DFT results

With DFT-PBEsol, we obtain for V<sub>6</sub>PdSn in P3 a volume of 14 Å³ per atom.